Q: What does r²SCAN give for HfTiSi$_2$As$_2$ in P4mm, tetragonal?
A: The reflectivity for light of wavelength 450 nm is 52 %, the reflectivity for light of wavelength 550 nm is 46 %, the reflectivity for light of wavelength 633 nm is 45 % and the reflectivity for light of wavelength 650 nm is 45 %.

Task: estimate the r²SCAN result for Sc$_2$ZrCu$_4$Ge$_4$ in Immm, orthorhombic.
Answer: average Sc Bader charge 1.56 e, average Zr Bader charge 1.55 e, average Cu Bader charge -0.25 e and average Ge Bader charge -0.91 e

Q: What does r2SCAN shifted to the HSE06 gap give for MgB$_2$C$_2$ in Cmce, orthorhombic?
A: The refractive index extrapolated to infinite wavelength is 2.77, the optical permittivity ε$_{opt}$ is 7.66, the refractive index n (λ = 589 nm) is 3.35, the birefringence in the long-wavelength limit is 0.574, the birefringence at 589 nm is 0.946 and the direct absorption onset at α = 1 μm⁻¹ is 2.21 eV.

Q: What does r²SCAN give for Ba$_6$Sc$_2$Ga$_4$O$_{15}$ in P2/c, monoclinic?
A: The electron effective mass at 2° from the normal to the bc plane is 0.41 m_0, the b-axis electron effective mass is 0.65 m_0 and the effective mass of electrons at an angle of 2° to the crystallographic c axis is 0.84 m_0.

Task: estimate the r²SCAN result for K$_3$Ta$_2$AsS$_{11}$ in Cc, monoclinic.
Answer: stiffness coefficient c$_{44}$ 10.0 GPa, stiffness coefficient c$_{55}$ 13.0 GPa, stiffness coefficient c$_{66}$ 11.1 GPa, stiffness coefficient c$_{15}$ -7.0 GPa, stiffness coefficient c$_{25}$ -1.1 GPa and stiffness coefficient c$_{35}$ -2.0 GPa

Q: What does r²SCAN give for SrTeO4 in P2/c?
A: The energy separation ΔE to the next valence band is 0.03 eV.

Task: estimate the r²SCAN result for Sr$_2$AgGa$_4$Sn$_3$ in P$\bar{4}$m2, tetragonal.
Answer: tin 5s occupation number per atom 1.3, centroid of the occupied Sn 5s PDOS (E$_F$ = 0) -7.93 eV, tin 5p occupation number per atom 2.9 and centroid of the occupied Sn 5p PDOS (E$_F$ = 0) -3.51 eV

Task: estimate the r²SCAN result for Au$_2$ZnGa$_8$ in C2/m, monoclinic.
Answer: density of states at the Fermi level 0.29 per eV per atom

Task: estimate the r2SCAN+rVV10 result for C$_{13}$H$_{15}$NOS$_2$ in P2$_1$, monoclinic.
Answer: stiffness coefficient c$_{11}$ 18.5 GPa, stiffness coefficient c$_{12}$ 7.4 GPa, stiffness coefficient c$_{13}$ 9.3 GPa, stiffness coefficient c$_{22}$ 13.8 GPa, stiffness coefficient c$_{23}$ 7.0 GPa and stiffness coefficient c$_{33}$ 11.1 GPa

Q: What does r2SCAN+rVV10 give for Sr$_4$As$_3$ in I$\bar{4}$3d, cubic?
A: The average Sr Bader charge is 1.38 e and the average As Bader charge is -1.84 e.

Task: estimate the r²SCAN result for beta-IrSn$_4$.
Answer: N(E$_F$) including spin-orbit coupling 0.34 per eV per atom

Task: estimate the r²SCAN result for Ca$_2$Pt$_2$O$_7$ in Fd$\bar{3}$m, cubic.
Answer: m(Pt) 0.30 Bohr magnetons

Q: What does r²SCAN give for Hf2Ir5GaB2 in P4/mbm?
A: The shortest Ir–B bond length is 2.25 Å, the shortest Hf–B bond length is 2.60 Å and the shortest Ir–Ga bond length is 2.64 Å.

Q: What does r2SCAN+rVV10 give for YAlS$_3$ in Ama2, orthorhombic (remark: elastically unstable)?
A: The stiffness coefficient c$_{44}$ is -6.3 GPa, the stiffness coefficient c$_{55}$ is 31.4 GPa and the stiffness coefficient c$_{66}$ is 12.8 GPa.

Q: What does r²SCAN give for BaIr2Zn2B in P4/mmm?
A: The maximum ρλ over the transport axes is 20.0 ×10⁻¹⁶ Ω m².

Task: estimate the r²SCAN result for MgIn$_2$Se$_4$ in P$\bar{4}$2m, tetragonal.
Answer: r2SCAN gap without SOC 1.63 eV

Task: estimate the r²SCAN result for SrPdSi$_3$ in I4mm, tetragonal.
Answer: 4d-projected local density of states at the Fermi level per eV per strontium atom 0.19, 4d-projected local density of states at the Fermi level per eV per palladium atom 0.18 and 3p-projected local density of states at the Fermi level per eV per silicon atom 0.31

Task: estimate the r²SCAN result for NbVO$_5$ in P2$_1$/c, monoclinic.
Answer: shortest V–O bond length 1.67 Å and shortest Nb–O bond length 1.87 Å

Q: What does r²SCAN give for HfZrZn$_2$Ga$_2$ in P$\bar{3}$m1, trigonal?
A: The formation energy from the elements is -0.5 eV/atom.

Task: estimate the r²SCAN result for BaGaF$_5$ in C2/c, monoclinic.
Answer: electron effective mass m* 0.59 m_0

Task: estimate the r²SCAN result for GdCuPb in P6$_3$mc, hexagonal.
Answer: formation energy from the elements -0.5 eV/atom

Q: What does HSE06 give for In$_2$Sn$_2$Se$_5$ in C2/m, monoclinic?
A: The calculated E$_g$ is 0.3 eV.

Task: estimate the r2SCAN+U result for VO$_2$Te in C2/m, monoclinic.
Answer: interband contribution to ε$_2$ at 0.5 eV 48, interband contribution to ε$_2$ at 0.75 eV 24, interband contribution to ε$_2$ at 1 eV 14, interband contribution to ε$_2$ at 1.25 eV 12, interband contribution to ε$_2$ at 1.5 eV 9.4 and interband contribution to ε$_2$ at 2 eV 6.1

Task: estimate the r²SCAN result for La$_2$CuScSe$_5$ in Cmc2$_1$, orthorhombic.
Answer: electron density-of-states effective mass 2.3 m_0, effective density of states in the conduction band at 300 K 8.9e+19 cm^-3, CB1–CB2 separation 0.27 eV, hole effective mass m$_h$* 0.65 m_0, m$_{dh}$* 0.78 m_0 and N$_V$ (300 K) 1.7e+19 cm^-3